Task: estimate the r2SCAN+rVV10 result for the reaction Zn-O + HBr → Zn-Br + H-O of one molecule with one Zn-O bond in InGaZnO4 (amorphous) (one bond picked for a low TS: Zn–O = 1.92 Å, attacked Zn CN 4 (O), leaving O with 2 Ga and 1 Zn, angles to bond 122° and 123°, in the product) (remark: a learned potential made the glass; other bonds change too; the molecule falls apart with no barrier; the attacked bond doesn't fully break).
Answer: net charge on the attacked Zn by Bader partitioning 1.25 e, Bader effective charge of the departing O atom -1.32 e, Bader charge on the Br atom of the molecule -0.59 e and QTAIM charge of the transferred H atom 0.63 e

Q: What does r2SCAN+rVV10 give for the reaction Zn-O + CH3OH → Zn-OCH3 + H-O of one molecule with one Zn-O bond in Zn2SiO4 (amorphous) (one 2.11 Å bond taken as typical, Zn (attacked, 4 O neighbours) and O (leaving, 1 Si and 3 Zn neighbours at 83°, 85° and 125° to the bond), once reacted) (remark: a learned potential made the glass; other bonds change too)?
A: The net charge on the attacked Zn by Bader partitioning is 1.40 e, the Bader effective charge of the departing O atom is -1.50 e, the Bader charge on the O atom of the molecule is -1.24 e and the QTAIM charge of the transferred H atom is 0.67 e.